Computed values

Q: What does MACE-MPA-0 (machine-learned potential) give for rutile-type SiO₂?
A: The energy relative to the Ima2 structure is 199.8 meV/atom.

Task: estimate the LAK result for ZnSnN₂ in P2₁/c, no. 14 (remark: doubtful: it includes the strain energy of another functional's geometry).
Answer: energy relative to the Ima2 structure -353.7 meV/atom

Task: estimate the PBEsol result for ZnGeN₂ in P3m1, no. 156.
Answer: energy relative to the Ima2 structure -265.9 meV/atom